Computed values

Co2Cr (No. 139), (110) face, 10.4 Å slab; PBEsol (remark: doubtful); ⟨dNN⟩ 2.387 angstrom; film thickness measured between the outermost atomic centers 8.503 angstrom; minimum nearest-neighbour distance 2.360 angstrom
TaFeN2 (No. 187), (11-20) face, 7.4 Å slab; PBE; ⟨dNN⟩ 2.037 angstrom; film thickness measured between the outermost atomic centers 5.837 angstrom; minimum nearest-neighbour distance 1.914 angstrom
Al2Ru (No. 139), (100) face, 15.6 Å slab; r2SCAN; ⟨dNN⟩ 2.564 angstrom; film thickness measured between the outermost atomic centers 14.04 angstrom; minimum nearest-neighbour distance 2.471 angstrom
Ga (No. 64), (010) face, 3.8 Å slab; PBEsol; ⟨dNN⟩ 2.628 angstrom; film thickness measured between the outermost atomic centers 1.349 angstrom; minimum nearest-neighbour distance 2.628 angstrom
rock-salt CaSe (Fm-3m), (001) surface, 8.8 Å film; r2SCAN; ⟨dNN⟩ 2.934 angstrom; film thickness measured between the outermost atomic centers 6.026 angstrom; minimum nearest-neighbour distance 2.895 angstrom
hexagonal InGaO3 (P63/mmc), (10-10) surface, 5.8 Å film; PBEsol; ⟨dNN⟩ 1.956 angstrom; film thickness measured between the outermost atomic centers 4.779 angstrom; minimum nearest-neighbour distance 1.819 angstrom
rock-salt SrTe (Fm-3m), (110) surface, 7.1 Å film; PBE; ⟨dNN⟩ 3.304 angstrom; film thickness measured between the outermost atomic centers 4.816 angstrom; minimum nearest-neighbour distance 3.246 angstrom
WP (P-6m2), (11-20) surface, 8.0 Å film; PBEsol; ⟨dNN⟩ 2.415 angstrom; film thickness measured between the outermost atomic centers 6.796 angstrom; minimum nearest-neighbour distance 2.376 angstrom
Zn2CdMg2S5 (No. 160), (11-20) face, 7.9 Å slab; PBEsol; ⟨dNN⟩ 2.329 angstrom; film thickness measured between the outermost atomic centers 6.511 angstrom; minimum nearest-neighbour distance 2.241 angstrom
Sn3Ti2S10 (No. 12), 2D slab, 1L; PBE+D3(BJ); ⟨dNN⟩ 2.470 angstrom; height difference Δz between the highest and lowest atoms 3.030 angstrom; unit cell dimension a 3.557 angstrom; b lattice parameter 30.95 angstrom
AlOs2Ta (No. 225), (110) face, 6.5 Å slab; PBEsol; ⟨dNN⟩ 2.606 angstrom; film thickness measured between the outermost atomic centers 4.700 angstrom; minimum nearest-neighbour distance 2.558 angstrom
orthorhombic InS (No. 58), (010) face, 5.3 Å slab; PBEsol; ⟨dNN⟩ 2.634 angstrom; film thickness measured between the outermost atomic centers 2.847 angstrom; minimum nearest-neighbour distance 2.634 angstrom
ScN, (110)-oriented slab, ca. 10 Å thick, outermost scandium exchanged for zirconium; PBEsol; ⟨dNN⟩ 2.151 angstrom; height difference Δz between the highest and lowest atoms 7.761 angstrom; distance from a substituted site to the nearest host atom in the film 2.111 angstrom
NiCoGeSi (No. 11), (010) face, 4.9 Å slab; PBEsol; ⟨dNN⟩ 2.246 angstrom; film thickness measured between the outermost atomic centers 3.210 angstrom; minimum nearest-neighbour distance 2.209 angstrom
In5N2P2As (No. 119), (100) face, 3.9 Å slab; PBEsol; ⟨dNN⟩ 2.251 angstrom; film thickness measured between the outermost atomic centers 8.544 angstrom; minimum nearest-neighbour distance 2.057 angstrom
TiO2-II (No. 60), (001) face, 4.9 Å slab; PBEsol; ⟨dNN⟩ 1.802 angstrom; film thickness measured between the outermost atomic centers 3.977 angstrom; minimum nearest-neighbour distance 1.796 angstrom